With rev-vdW-DF2//r²SCAN+rVV10, we obtain for the reaction H(g) → H(surface) on initially unpassivated platinum (111) surface with hydrogen adsorbed to an areal density of 30.0 atoms/nm² (0.80 nm² cell) (remark: r2SCAN+rVV10 missed its lab check; a rebuilt layer, which a real surface needn't reach; r2SCAN+rVV10's magnetism here may be an artefact) a mean reaction energy (from zero up to this coverage) of -2.61 eV.

Calculations on the reaction H(g) → H(surface) on initially unpassivated ruthenium (0001) surface with hydrogen adsorbed to an areal density of 7.9 atoms/nm² (0.76 nm² cell) with RPBE//r²SCAN+rVV10 (remark: r2SCAN+rVV10 missed its lab check) yield a mean reaction energy (from zero up to this coverage) of -2.72 eV.

Calculations on the reaction 1/2 Cl2(g) → Cl(surface) on initially unpassivated tungsten (110) surface with chlorine adsorbed to an areal density of 1.2 atoms/nm² (0.85 nm² cell) with r²SCAN+rVV10 (remark: this method missed its lab check) yield a mean reaction energy (from zero up to this coverage) of -3.09 eV.

With RPBE//r²SCAN+rVV10, we obtain for the reaction O(surface) + F2(g) → 2 F(surface) + 1/2 O2(g) on fluorinated bixbyite In2O3(111), with 3.4 bridging F per nm², after replacing 3.4 O per nm² by 2 F each (1.78 nm² cell) (remark: not checked against measurements; a rebuilt layer, which a real surface needn't reach) a mean reaction energy (from zero up to this coverage) of -3.82 eV.

Calculations on the reaction NH2(surface) + 1/2 Cl2(g) → Cl(surface) + 1/2 N2(g) + H2(g) on AlN(10-10), with one NH2 on each top Al and one H on each top N, after replacing 4.3 NH2 per nm² by Cl (0.93 nm² cell) with RPBE//r²SCAN+rVV10 (remark: not checked against measurements) yield a mean reaction energy (from zero up to this coverage) of -1.05 eV.

With RPBE//r²SCAN+rVV10, we obtain for the reaction N(g) → N(surface) on initially unpassivated iridium (111) surface with nitrogen adsorbed to an areal density of 7.9 atoms/nm² (0.76 nm² cell) (remark: r2SCAN+rVV10 missed its lab check) a mean reaction energy (from zero up to this coverage) of -4.47 eV.

With RPBE//r²SCAN+rVV10, we obtain for the reaction O(surface) + 2 HF(g) → 2 F(surface) + H2O(g) on m-HfO2(-111), clean before modification, with 3.1 O nm⁻² converted to 2 F each (1.31 nm² cell) (remark: not checked against measurements) a mean reaction energy (from zero up to this coverage) of -1.68 eV and a mean reaction energy (from 1.5 per nm² up to this coverage) of -1.50 eV.

With HSE06//r²SCAN+rVV10, we obtain for the reaction HCl(g) → HCl(surface, split or whole) on hydroxylated α-Al2O3(0001), with 15.3 bridging OH per nm², after adsorbing 0.7 HCl per nm² (1.37 nm² cell) (remark: not checked against measurements) a mean reaction energy (from zero up to this coverage) of -0.82 eV.

Calculations on the reaction H(surface) + HI(g) → I(surface) + H2(g) on mixed H/I-terminated Ge(111), made from the one-H-per-top-Ge-atom surface by replacing 0.8 H per nm² with I (1.25 nm² cell) with r²SCAN+rVV10 (remark: this method missed its lab check on metals) yield a mean reaction energy (from zero up to this coverage) of -1.07 eV.

With RPBE//r²SCAN+rVV10, we obtain for the reaction F(g) → F(surface) on originally adsorbate-free diamond(100) with rows of non-buckled dimers in 2×1 order, with 19.8 F nm⁻² added by adsorption (1.01 nm² cell) (remark: r2SCAN+rVV10 missed its lab check on metals; a rebuilt layer, which a real surface needn't reach; r2SCAN+rVV10's magnetism here may be an artefact; this coverage is unstable against its neighbours, or a lower structure was missed) a mean reaction energy (from zero up to this coverage) of -3.58 eV.

Calculations on the reaction OH(surface) + 1/2 Br2(g) → Br(surface) + 1/2 O2(g) + 1/2 H2(g) on Br-substituted, OH-terminated amorphous InGaZnO4 (rearranged, 5.2 OH nm⁻² replaced) (1.16 nm² cell) with r²SCAN+rVV10 (remark: not checked against measurements; a rebuilt layer, which a real surface needn't reach; one patch of a glass that a learned potential made) yield a mean reaction energy (from zero up to this coverage) of 1.30 eV.

With HSE06//r²SCAN+rVV10, we obtain for the reaction NH2(surface) + 1/2 F2(g) → F(surface) + 1/2 N2(g) + H2(g) on NH2/NH-terminated a-Si3N4 after NH2 → F exchange at 3.4 sites/nm² (rearranged structure) (1.16 nm² cell) (remark: not checked against measurements; its edge-sharing tetrahedra may be unusually reactive; one patch of a glass that a learned potential made) a mean reaction energy (from zero up to this coverage) of -2.70 eV.

Calculations on the reaction 1/2 F2(g) → F(surface) on initially unpassivated copper (111) surface with fluorine adsorbed to an areal density of 6.1 atoms/nm² (0.66 nm² cell) with rev-vdW-DF2//r²SCAN+rVV10 (remark: r2SCAN+rVV10 missed its lab check) yield a mean reaction energy (from zero up to this coverage) of -2.80 eV and a mean reaction energy (from 4.6 per nm² up to this coverage) of -2.81 eV.

Calculations on the reaction HF(g) → F(surface) + 1/2 H2(g) on initially bare CoSi2(111), ending in a Si-Co-Si trilayer, after adsorbing 8.2 F per nm² (1.10 nm² cell) with rev-vdW-DF2//r²SCAN+rVV10 (remark: not checked against measurements) yield a mean reaction energy (from zero up to this coverage) of -1.40 eV.

Calculations on the reaction H2S(g) → S(surface) + H2(g) on initially bare Mo(110), after adsorbing 4.8 S per nm² (0.84 nm² cell) with rev-vdW-DF2//r²SCAN+rVV10 (remark: r2SCAN+rVV10 missed its lab check) yield a mean reaction energy (from zero up to this coverage) of -3.02 eV.

Calculations on the reaction NH2(surface) + HF(g) → F(surface) + NH3(g) on F-substituted GaN(0001) (5.7 NH2 replaced per nm², top Ga initially 75% NH2-capped and 25% NH3-capped) (1.05 nm² cell) with HSE06//r²SCAN+rVV10 (remark: not checked against measurements; the polar slab has an unscreened field) yield a mean reaction energy (from zero up to this coverage) of -1.08 eV and a mean reaction energy (from 2.9 per nm² up to this coverage) of -0.95 eV.

Calculations on the reaction H(surface) + 1/2 F2(g) → F(surface) + 1/2 H2(g) on mixed H/F-terminated Si(110), made from the one-H-per-top-Si-atom surface by replacing 7.2 H per nm² with F (1.25 nm² cell) with HSE06//r²SCAN+rVV10 (remark: r2SCAN+rVV10 missed its lab check on metals) yield a mean reaction energy (from zero up to this coverage) of -3.67 eV.

With HSE06//r²SCAN+rVV10, we obtain for the reaction HF(g) → HF(surface, split or whole) on fluorinated rutile-phase TiO2(110) in a rearranged configuration with bridging and terminal fluorine, at an adsorbed HF loading of 5.2/nm² (1.15 nm² cell) (remark: not checked against measurements; a rebuilt layer, which a real surface needn't reach; sensitive to the slab's thickness) a mean reaction energy (from zero up to this coverage) of -0.86 eV and a mean reaction energy (from 3.5 per nm² up to this coverage) of -1.06 eV.

Calculations on the reaction 1/2 O2(g) → O(surface) on initially unpassivated aluminum (100) surface with oxygen adsorbed to an areal density of 18.9 atoms/nm² (1.27 nm² cell) with r²SCAN+rVV10 (remark: this method missed its lab check; a rebuilt layer, which a real surface needn't reach) yield a mean reaction energy (from zero up to this coverage) of -5.16 eV and a mean reaction energy (from 12.6 per nm² up to this coverage) of -5.32 eV.

With rev-vdW-DF2//r²SCAN+rVV10, we obtain for the reaction O(surface) + 2 HF(g) → 2 F(surface) + H2O(g) on rearranged bare (010) surface of β-Ga2O3 after fluorine replaces 7.3 oxygen atoms per square nanometer in a ratio of 2 F to one O (1.37 nm² cell) (remark: not checked against measurements; a rebuilt layer, which a real surface needn't reach) a mean reaction energy (from zero up to this coverage) of -1.61 eV and a mean reaction energy (from 5.1 per nm² up to this coverage) of -1.08 eV.

Calculations on the reaction 1/2 Br2(g) → Br(surface) on initially unpassivated silver (100) surface with bromine adsorbed to an areal density of 3.0 atoms/nm² (1.33 nm² cell) with RPBE//r²SCAN+rVV10 (remark: r2SCAN+rVV10 missed its lab check) yield a mean reaction energy (from zero up to this coverage) of -1.31 eV and a mean reaction energy (from 0.8 per nm² up to this coverage) of -1.31 eV.

Calculations on the reaction Br(g) → Br(surface) on originally adsorbate-free NiSi(010) (space group setting Pnma, shortest cell edge b) after an uptake of 0.9 Br atoms/nm² (1.13 nm² cell) with rev-vdW-DF2//r²SCAN+rVV10 (remark: not checked against measurements; the starting surface has a lower form) yield a mean reaction energy (from zero up to this coverage) of -3.23 eV.

Calculations on the reaction H(surface) + 1/2 Br2(g) → Br(surface) + 1/2 H2(g) on Si0.5Ge0.5(100)-(2×1) surface with one H on each dimer atom, after Br has replaced 6.5 H per nm² (1.23 nm² cell) with HSE06//r²SCAN+rVV10 (remark: r2SCAN+rVV10 missed its lab check on metals; one random arrangement of the alloy) yield a mean reaction energy (from zero up to this coverage) of -1.14 eV.

With r²SCAN+rVV10, we obtain for the reaction HF(g) → HF(surface, split or whole) on hydroxylated rutile SnO2(110), with 4.7 terminal OH and 4.7 bridging OH per nm², after adsorbing 4.7 HF per nm² (1.29 nm² cell) (remark: not checked against measurements; sensitive to the slab's thickness) a mean reaction energy (from zero up to this coverage) of -1.10 eV and a mean reaction energy (from 3.1 per nm² up to this coverage) of -1.17 eV.